Computed values

When Ba6Pd2Si (space group P-62m, no. 189) (wavelength: 633, thickness: 10) is calculated with PBEsol, the lowest of the three principal plasma energies is 1.66 eV, the R(633 nm) is 52 %, the plasmonic FOM (−Re ε/Im ε) at 633 nm is 0.08, the L* value is 75, the red–green coordinate a* is 5 and the color coordinate b* is -1. We ran r2SCAN on O9P2Sr4Ti5 (space group P4/mbm, no. 127) (wavelength: 555, thickness: 200) and found that its lowest of the three principal plasma energies is 0.68 eV, its principal plasma energy ratio ħω_p,mid/ħω_p,max is 1, its R(555 nm) is 17 %, its plasmonic FOM (−Re ε/Im ε) at 555 nm is 0.00, its L* value is 48 and its red–green coordinate a* is -5.